Calculated properties

Crystal; Space group; Method; Largest spin moment on one atom [μB]
Cr2K2MnO7; P21; DFT (r2SCAN); 4.370